{"compound": "Cd3ZnTe2Se2", "space_group": "Amm2", "system": "-2.4% uniaxial strain along [001]", "method": "vdW-DF-cx", "reciprocal of the direction-averaged inverse hole effective mass [mₑ]": 0.178, "ΔE vs. the undeformed cell [meV/atom]": 1.052, "axial stress under uniaxial loading (tensile positive) [GPa]": -0.470}
{"compound": "orthorhombic Ba3Ti2SnO9", "space_group": "No. 65", "system": "at a pressure of 2.5 GPa", "method": "PBEsol+U", "reciprocal of the direction-averaged inverse hole effective mass [mₑ]": 1.129}